Computed values

| formula | symmetry | functional | conduction-band effective mass [m_e] |
|---|---|---|---|
| K3GdGe3O8(OH)2 | Pnma, orthorhombic | DFT (r2SCAN) | 0.48 |
| Na3Ni3AsO8 | P-1, triclinic | r2SCAN+U | 2.50 |
| Na2TlCl3 | Pmc21 | r2SCAN+rVV10 | 0.76 |
| orthorhombic perovskite sodium uranate(V) | - | r2SCAN+U | 3.00 |
| C14H9Cu2N5S2 | P-1 | r2SCAN+rVV10 | 11.00 |
| Li2Ni(PO4)F | Pnma, orthorhombic | r2SCAN+U | 19.00 |
| Tb3SbO7 | Cmcm, orthorhombic | DFT (r2SCAN) | 0.55 |
| Ba3Hf2VO9 | C2/m, monoclinic | r2SCAN+U | 2.50 |
| SrCu3Zr4O12 | Im-3, cubic | DFT (r2SCAN) | 3.60 |
| Ca7IrN6 | Ibam, orthorhombic | DFT (r2SCAN) | 4.40 |
| RbUO3F | P2_1/m, monoclinic | DFT (r2SCAN) | 27.00 |
| Rb2SrV4O12 | P4/nbm, tetragonal | DFT (r2SCAN) | 4.80 |
| C11H12O5S | P-1, triclinic | r2SCAN+rVV10 | 2.80 |
| TiVO4 | Cmmm, orthorhombic | r2SCAN+U | 1.50 |
| Sc2S3 | R-3 | DFT (r2SCAN) | 1.30 |
| Ca4BiI5 | C2/m, monoclinic | r2SCAN+rVV10 | 0.47 |
| Ra2InSbO6 | Fm-3m, cubic | DFT (r2SCAN) | 0.18 |
| MgSiO3 | Pbcn | DFT (r2SCAN) | 0.45 |
| Cu2ZrTeSeS | C2/m, monoclinic | DFT (r2SCAN) | 0.89 |
| Rb4AgI2Br | P2/m | r2SCAN+rVV10 | 0.75 |
| K2NaGaAs2 | Ibam, orthorhombic | r2SCAN+rVV10 | 0.21 |
| iodopyromorphite (Pb5(PO4)3I) | - | DFT (r2SCAN) | 0.56 |
| La6BO6N3 | Cmcm, orthorhombic | DFT (r2SCAN) | 0.74 |
| NaTl2Br3 | Immm | r2SCAN+rVV10 | 0.46 |